Task: estimate the PET-OMat-S (machine-learned potential) result for ordered Ta0.5Nb0.5AsSe (C2/c) (remark: doubtful: the cell and its end members may not have kept one structure).
Answer: energy of mixing ΔE_mix (reference states: TaAsSe and NbAsSe, both in space group Immm) -1.759 meV atom⁻¹